First-principles data

According to PBEsol on r²SCAN+rVV10 geometries, a free-standing brookite TiO2 nanosheet with (100) faces and 6 cation layers (reference cell for hkl: 9.2 × 5.4 × 5.1 Å, adsorbate loading per face: 3 HF per 28 Å²) (remark: not checked against measurements) has a γ_surf (mean of both faces, relative to the crystal and free HF at 0 K) of -1.1 J/m2 and an E_ads per HF on the clean slab (negative if exothermic) of -1.232 eV. According to RPBE//rev-vdW-DF2, TiI4* + AlH3* -> AlH3I* + TiI3* on γ-TiAl(110) with Al termination (remark: may include the slab's own magnetism; an adsorbed state has a lower form, perhaps behind a barrier; only an estimate, as no saddle converged; further bonds break past the saddle) has a reaction barrier referenced to the separately adsorbed reactants of 0.01 eV. At the DFT-PBEsol level, Ni-substituted polar orthorhombic HfO2 with Ni on 6.25% of cation sites and 3.12% of the O sites vacant to compensate it (no applied stress, random alloy modelled by one Hf30Ni2O62 SQS, single-domain, axis convention: 1 the longest axis, 3 parallel to P on the fluorite-referenced branch) (remark: not checked against measurements) shows an elastic tensor component C44 of 77 GPa, an elastic tensor component C55 of 78 GPa and an elastic tensor component C66 of 106 GPa. According to DD-PBE0 on HSE06 geometries, Li at the Ga position in wurtzite GaN (charge +1, spin 3/2, about Cs symmetry, nucleus: Ga with 4 N at 1.92 to 1.95 Å, 1.95 Å from the atom with the most spin, mean of 4 alike) (remark: a lower, rearranged state exists; the ground state is unsure) has a ⁶⁹Ga quadrupole coupling constant of 12.7 MHz and a spin density integrated over the atom's Voronoi cell of -0.005 electrons. According to unimolecular rate theory on ωB97M-V//PBE0-D3(BJ), gaseous WH2Cp2 (10 Pa in N2 carrier gas at 100 Pa) (remark: this method missed its lab check on main-group rates; the fastest channel needs a change of spin, so may be far slower) has a log k upper limit (base 10, k in s⁻¹) for total one-step unimolecular decomposition at 100 °C of -4.9, a log k upper limit (base 10, k in s⁻¹) for total one-step unimolecular decomposition at 200 °C of 0.0, a log k upper limit (base 10, k in s⁻¹) for total one-step unimolecular decomposition at 300 °C of 3.2, a log k upper limit (base 10, k in s⁻¹) for total one-step unimolecular decomposition at 400 °C of 5.3 and a lower bound on the temperature at which the total one-step unimolecular decomposition rate reaches 0.01 s⁻¹ of 155 °C. At the DFT-r2SCAN level, a native O interstitial in ferroelectric orthorhombic HfO2 (ground-state configuration in each charge state) (remark: not checked against measurements) shows a minimum principal component of the elastic dipole tensor for q = 0 (positive = expansive) of 1.2 eV, a middle principal value of the elastic dipole tensor Pij at q = 0 (positive = expands the crystal) of 10.0 eV and a P1 in the 0 charge state (elastic dipole principal values ordered P1 ≥ P2 ≥ P3, positive for dilatation of the crystal) of 16.4 eV. According to DFT-PBEsol, an individual Ir adatom on Mo(110) at +3% (tensile) in-plane biaxial strain (remark: the same calculation in r2SCAN+rVV10 missed its lab check on metal adatoms) has an atomic adsorption energy with respect to the isolated atom (negative means binding) of -8.234 eV. According to RPBE, the (11-27)[1-100] symmetric tilt grain boundary in hcp Ti (remark: the same calculation in r2SCAN missed its lab check; a lower structure may exist; may depend on the cell's size; the boundary is a wide layer) has a specific grain boundary energy of 0.756 J/m2.